DFT results

At the r²SCAN level, ZrCuSiAs-type LaMnAsO (space group P4/nmm) (at 300 K) shows a cubic forces at classical thermal displacements percent of harmonic of 17, a four phonon percent of heat carrying phonons scattering of 6 and a tunnelling percent of conductivity of 1. According to r2SCAN+U, MnZr(BO3)2 (space group R-3) (at 300 kelvin) has a cubic forces at classical thermal displacements percent of harmonic of 14, a four phonon percent of heat carrying phonons scattering of 5 and a tunnelling percent of conductivity of 4. According to r2SCAN+rVV10, SnTeSe4 (space group P2/m) (at 600 kelvin) has a cubic forces at classical thermal displacements percent of harmonic of 25, a four phonon percent of heat carrying phonons scattering of 12 and a tunnelling percent of conductivity of 11. At the r²SCAN level, SrCuScS3 (space group Cmcm) (at 600 K) shows a cubic forces at classical thermal displacements percent of harmonic of 29, a four phonon percent of heat carrying phonons scattering of 18 and a tunnelling percent of conductivity of 18. According to r2SCAN+rVV10, Cu4HfTe4 (space group I-42m) (at 300 kelvin) has a cubic forces at classical thermal displacements percent of harmonic of 19, a four phonon percent of heat carrying phonons scattering of 9 and a tunnelling percent of conductivity of 2. According to r²SCAN, θ-tantalum(III) nitride (space group P-6m2) (at 300 kelvin) has a cubic forces at classical thermal displacements percent of harmonic of 9, a four phonon percent of heat carrying phonons scattering of 20 and a tunnelling percent of conductivity of 0.00. According to r²SCAN, CaAg2V4O12 (space group P4/nbm) (at 300 kelvin) has a cubic forces at classical thermal displacements percent of harmonic of 15, a four phonon percent of heat carrying phonons scattering of 14 and a tunnelling percent of conductivity of 30. At the r2SCAN+rVV10 level, YPSe2S2 (space group P-1) (at 300 K) shows a cubic forces at classical thermal displacements percent of harmonic of 17, a four phonon percent of heat carrying phonons scattering of 7 and a tunnelling percent of conductivity of 4. At the r²SCAN level, Ba2Sb2O7 (space group Imma) (at 600 kelvin) shows a cubic forces at classical thermal displacements percent of harmonic of 21, a four phonon percent of heat carrying phonons scattering of 21 and a tunnelling percent of conductivity of 35. At the r²SCAN level, Zn2OS (space group I-42d) (at 300 kelvin) shows a cubic forces at classical thermal displacements percent of harmonic of 21, a four phonon percent of heat carrying phonons scattering of 12 and a tunnelling percent of conductivity of 1. At the r2SCAN+rVV10 level, CdAlSbS (space group R3m) (at 600 K) shows a cubic forces at classical thermal displacements percent of harmonic of 26, a four phonon percent of heat carrying phonons scattering of 29 and a tunnelling percent of conductivity of 2. According to r²SCAN, MoSI (space group F-43m) (at 300 K) has a cubic forces at classical thermal displacements percent of harmonic of 12, a four phonon percent of heat carrying phonons scattering of 3 and a tunnelling percent of conductivity of 2. According to r2SCAN+rVV10, Sn2Te5 (space group C2/m) (at 300 kelvin) has a cubic forces at classical thermal displacements percent of harmonic of 21, a four phonon percent of heat carrying phonons scattering of 15 and a tunnelling percent of conductivity of 9. According to r2SCAN+rVV10, La3AlVSe7 (space group P63) (at 300 kelvin) has a cubic forces at classical thermal displacements percent of harmonic of 18, a four phonon percent of heat carrying phonons scattering of 4 and a tunnelling percent of conductivity of 12. At the r²SCAN level, Heusler Co2MnSi (at 600 kelvin) shows a cubic forces at classical thermal displacements percent of harmonic of 18, a four phonon percent of heat carrying phonons scattering of 15 and a tunnelling percent of conductivity of 2. According to r²SCAN, Mn2Co21B6 (space group Fm-3m) (at 300 kelvin) has a cubic forces at classical thermal displacements percent of harmonic of 17, a four phonon percent of heat carrying phonons scattering of 5 and a tunnelling percent of conductivity of 8. According to r²SCAN, GePN3 (space group P21) (at 300 kelvin) has a cubic forces at classical thermal displacements percent of harmonic of 12, a four phonon percent of heat carrying phonons scattering of 3 and a tunnelling percent of conductivity of 0.00. According to r²SCAN, CuAl3P2Se2 (space group P-4m2) (at 600 kelvin) has a cubic forces at classical thermal displacements percent of harmonic of 25, a four phonon percent of heat carrying phonons scattering of 25 and a tunnelling percent of conductivity of 4. According to r²SCAN, KMnP (space group P4/nmm) (at 600 kelvin) has a cubic forces at classical thermal displacements percent of harmonic of 29, a four phonon percent of heat carrying phonons scattering of 12 and a tunnelling percent of conductivity of 4. According to r2SCAN+rVV10, 1T-palladium ditelluride (at 300 kelvin) has a cubic forces at classical thermal displacements percent of harmonic of 22, a four phonon percent of heat carrying phonons scattering of 12 and a tunnelling percent of conductivity of 1. At the r2SCAN+U level, MgCoF6 (space group R-3) (at 300 kelvin) shows a cubic forces at classical thermal displacements percent of harmonic of 17, a four phonon percent of heat carrying phonons scattering of 11 and a tunnelling percent of conductivity of 4. At the r2SCAN+rVV10 level, Ba4GeP4 (space group P-43n) (at 600 kelvin) shows a cubic forces at classical thermal displacements percent of harmonic of 29, a four phonon percent of heat carrying phonons scattering of 9 and a tunnelling percent of conductivity of 22. According to r2SCAN+U, CrSnF4 (space group C2/c) (at 300 kelvin) has a cubic forces at classical thermal displacements percent of harmonic of 21, a four phonon percent of heat carrying phonons scattering of 12 and a tunnelling percent of conductivity of 19. At the r²SCAN level, Cu3SbSe4 (space group P-43m) (at 300 K) shows a cubic forces at classical thermal displacements percent of harmonic of 26, a four phonon percent of heat carrying phonons scattering of 16 and a tunnelling percent of conductivity of 3. At the r2SCAN+U level, Ca2Mn(PO4)2·2H2O (space group P-1) (at 300 K) shows a cubic forces at classical thermal displacements percent of harmonic of 15, a four phonon percent of heat carrying phonons scattering of 9 and a tunnelling percent of conductivity of 13. At the r2SCAN+U level, CsCrP2O7 (space group P21/c) (at 300 kelvin) shows a cubic forces at classical thermal displacements percent of harmonic of 13, a four phonon percent of heat carrying phonons scattering of 13 and a tunnelling percent of conductivity of 23. At the r²SCAN level, RbBe2P3O10 (space group C2/c) (at 300 kelvin) shows a cubic forces at classical thermal displacements percent of harmonic of 13, a four phonon percent of heat carrying phonons scattering of 15 and a tunnelling percent of conductivity of 15. According to r2SCAN+rVV10, Bi2Sb2Te3Se3 (space group R3m) (at 300 K) has a cubic forces at classical thermal displacements percent of harmonic of 20, a four phonon percent of heat carrying phonons scattering of 7 and a tunnelling percent of conductivity of 14. At the r²SCAN level, PtIn8O8 (space group Fm-3m) (at 300 K) shows a cubic forces at classical thermal displacements percent of harmonic of 18, a four phonon percent of heat carrying phonons scattering of 5 and a tunnelling percent of conductivity of 4. According to r2SCAN+rVV10, MnPt3O8 (space group R-3m) (at 300 kelvin) has a cubic forces at classical thermal displacements percent of harmonic of 12, a four phonon percent of heat carrying phonons scattering of 3 and a tunnelling percent of conductivity of 0.00. At the r²SCAN level, SrZn2P2 (space group P-3m1) (at 300 kelvin) shows a cubic forces at classical thermal displacements percent of harmonic of 21, a four phonon percent of heat carrying phonons scattering of 11 and a tunnelling percent of conductivity of 1. According to r²SCAN, Zr2FeNiSb2 (space group I-42d) (at 300 K) has a cubic forces at classical thermal displacements percent of harmonic of 12, a four phonon percent of heat carrying phonons scattering of 4 and a tunnelling percent of conductivity of 3.